DFT-r2SCAN run on Ge15Si (space group P1), neutral Ge vacancy (site 11 of 15), 32-atom cell finished: mean outward shift of the defect site's first shell of neighbours = -0.125 Å, largest shift of a host atom = 0.372 Å
DFT-r2SCAN run on KTlTeSe₄ (space group Cm, #8), neutral Te_{Se} center (site 2 of 2), 28-atom host supercell finished: mean outward shift of the defect site's first shell of neighbours = 0.108 Å, largest shift of a host atom = 0.130 Å
DFT-r2SCAN run on GaAl₃AsSb₃ (space group P3m1, #156), neutral V_{Sb} center (site 3 of 3), 32-atom host supercell finished: mean outward shift of the defect site's first shell of neighbours = -0.088 Å, largest shift of a host atom = 0.460 Å
r2SCAN+rVV10 run on W₂Mo₂Se₅Te₃ (space group Pm, #6), neutral Mo_{W} center (next to 5 Se and 1 Te), 24-atom host supercell finished: mean outward shift of the defect site's first shell of neighbours = 0.001 Å, largest shift of a host atom = 0.009 Å
DFT-r2SCAN run on shandite-type Pd₃Tl₂S₂, neutral S_{Tl} center (6-fold site), 28-atom host supercell finished: mean outward shift of the defect site's first shell of neighbours = -0.182 Å, largest shift of a host atom = 0.271 Å
DFT-r2SCAN run on CrPt₆Ni intermetallic (space group P4/mmm, #123), neutral V_{Pt} center (next to 4 Ni and 8 Pt), 32-atom host supercell finished: mean outward shift of the defect site's first shell of neighbours = -0.046 Å, largest shift of a host atom = 0.066 Å
r2SCAN+rVV10 run on GeSH2 (space group Cm), neutral H vacancy (site 1 of 2), 36-atom cell finished: mean outward shift of the defect site's first shell of neighbours = 0.180 Å, largest shift of a host atom = 1.708 Å
DFT-r2SCAN run on In₅Sn₃ intermetallic (space group P4/mmm, #123), neutral V_{In} center (site 3 of 3), 32-atom host supercell finished: mean outward shift of the defect site's first shell of neighbours = -0.117 Å, largest shift of a host atom = 0.380 Å
DFT-r2SCAN run on InGa₃Al₂P₆ (indium gallium aluminum phosphide) (space group C222, #21), neutral Al_{Ga} center (site 1 of 2), 24-atom host supercell finished: mean outward shift of the defect site's first shell of neighbours = 0.001 Å, largest shift of a host atom = 0.004 Å
DFT-r2SCAN run on Al₆BP₇ (space group R3m, #160), neutral V_{P} center (site 4 of 7), 56-atom host supercell finished: mean outward shift of the defect site's first shell of neighbours = -0.199 Å, largest shift of a host atom = 0.384 Å
DFT-r2SCAN run on BaCuSnSb (barium copper tin antimonide) (space group P2₁/m, #11), neutral V_{Ba} center, 32-atom host supercell finished: mean outward shift of the defect site's first shell of neighbours = -0.041 Å, largest shift of a host atom = 0.129 Å
DFT-r2SCAN run on Hf₅Cu₃ intermetallic (space group P4/mmm, #123), neutral Hf_{Cu} center (13-fold site), 32-atom host supercell finished: mean outward shift of the defect site's first shell of neighbours = 0.048 Å, largest shift of a host atom = 0.232 Å
DFT-r2SCAN run on MoNi₂Si₂ (molybdenum nickel silicide) (space group P4/mbm, #127), neutral Ni_{Mo} center, 30-atom host supercell finished: mean outward shift of the defect site's first shell of neighbours = 0.002 Å, largest shift of a host atom = 0.138 Å
DFT-r2SCAN run on LaNi₃Zn₂ intermetallic (space group P6/mmm, #191), neutral Zn_{La} center, 36-atom host supercell finished: mean outward shift of the defect site's first shell of neighbours = -0.024 Å, largest shift of a host atom = 1.664 Å
DFT-r2SCAN run on La₂ZnIn intermetallic (space group P4/mmm, #123), neutral V_{In} center, 32-atom host supercell (remark: doubtful: the result may have an error that comes from the set-up or the analysis) finished: mean outward shift of the defect site's first shell of neighbours = -0.013 Å
DFT-r2SCAN run on Mg₂Cd₂ZnTe₅ (magnesium cadmium zinc telluride) (space group I-4m2, #119), neutral V_{Zn} center, 50-atom host supercell finished: mean outward shift of the defect site's first shell of neighbours = -0.008 Å, largest shift of a host atom = 0.089 Å
DFT-r2SCAN run on FrCdCl₃ (francium cadmium chloride) (space group Pm-3m, #221), neutral V_{Fr} center, 40-atom host supercell finished: mean outward shift of the defect site's first shell of neighbours = 0.065 Å, largest shift of a host atom = 0.065 Å
DFT-r2SCAN run on Sc₃AsTe₃ (space group P2₁/m, #11), neutral V_{Sc} center (next to 1 As and 5 Te), 28-atom host supercell finished: mean outward shift of the defect site's first shell of neighbours = -0.045 Å, largest shift of a host atom = 0.130 Å
DFT-r2SCAN run on ordered Sn₀.₂₅Ge₀.₇₅ (space group R3m, #160), neutral Ge_{Sn} center (site 1 of 2), 32-atom host supercell finished: mean outward shift of the defect site's first shell of neighbours = -0.118 Å, largest shift of a host atom = 0.156 Å
DFT-PBEsol run on ErBi₂O₄I (space group P4/mmm, #123), neutral I_{Bi} center, 32-atom host supercell finished: mean outward shift of the defect site's first shell of neighbours = 0.099 Å, largest shift of a host atom = 0.114 Å
DFT-r2SCAN run on Ba₄GeBr₄ (space group C2/m, #12), neutral V_{Ba} center (next to 5 Br and 1 Ge), 27-atom host supercell finished: mean outward shift of the defect site's first shell of neighbours = 0.296 Å, largest shift of a host atom = 0.541 Å
DFT-PBEsol run on ordered Sn₀.₀₆₂₅Ge₀.₆₈₇₅Si₀.₂₅ (space group P1, #1), neutral V_{Ge} center (site 11 of 11), 32-atom host supercell finished: mean outward shift of the defect site's first shell of neighbours = -0.215 Å, largest shift of a host atom = 0.553 Å
DFT-r2SCAN run on LaHf₂Zn₉ intermetallic (space group R-3m, #166), neutral V_{Zn} center (site 2 of 3), 36-atom host supercell finished: mean outward shift of the defect site's first shell of neighbours = 0.000 Å, largest shift of a host atom = 0.200 Å
DFT-r2SCAN run on tetragonal PdO, neutral V_{Pd} center, 32-atom host supercell finished: mean outward shift of the defect site's first shell of neighbours = 0.033 Å, largest shift of a host atom = 0.066 Å
DFT-r2SCAN run on Co₃Ni₅ intermetallic (space group Pmm2, #25), neutral Co_{Ni} center (site 4 of 5), 32-atom host supercell finished: mean outward shift of the defect site's first shell of neighbours = -0.003 Å, largest shift of a host atom = 0.018 Å
DFT-PBEsol run on Sn₅SiGe₆ (space group P1, #1), neutral Ge_{Sn} center (next to 1 Ge, 2 Si and 1 Sn), 24-atom host supercell finished: mean outward shift of the defect site's first shell of neighbours = -0.119 Å, largest shift of a host atom = 0.124 Å
DFT-PBEsol run on Ti2PtAl3 (space group P63/mmc), neutral Al-on-Pt antisite, 36-atom cell finished: mean outward shift of the defect site's first shell of neighbours = 0.070 Å, largest shift of a host atom = 0.075 Å
DFT-r2SCAN run on K₈Na₃Tl₁₃ intermetallic (space group R-3m, #166), neutral V_{K} center (16-fold site), 24-atom host supercell finished: mean outward shift of the defect site's first shell of neighbours = -0.054 Å, largest shift of a host atom = 0.395 Å
DFT-r2SCAN run on HfZr3NbN5 (space group I4mm), neutral Hf-on-Zr antisite (site 3 of 3), 50-atom cell (remark: doubtful: the cells may differ in a second way, such as a distortion that only some of them made, so their differences needn't come from the stated change) finished: mean outward shift of the defect site's first shell of neighbours = -0.040 Å, largest shift of a host atom = 0.227 Å
DFT-r2SCAN run on Ta₂W₄CN₅ (space group P3m1, #156), neutral V_{W} center (site 1 of 4), 48-atom host supercell finished: mean outward shift of the defect site's first shell of neighbours = 0.050 Å, largest shift of a host atom = 0.145 Å
DFT-r2SCAN run on Ba2MgZn3Al4 (space group P-4m2), neutral Al vacancy (site 1 of 3), 30-atom cell finished: mean outward shift of the defect site's first shell of neighbours = 0.061 Å, largest shift of a host atom = 0.215 Å
DFT-PBEsol run on CrCo5As (space group P4/mmm), neutral Cr-on-As antisite, 28-atom cell finished: mean outward shift of the defect site's first shell of neighbours = -0.031 Å, largest shift of a host atom = 0.036 Å